Computed values

| crystal | space group | system | functional | mean atomic volume [A^3/atom] |
|---|---|---|---|---|
| Mo2Ni2Cu2AlIr | Pmmm | 2/2 superlattice | PBE | 13 |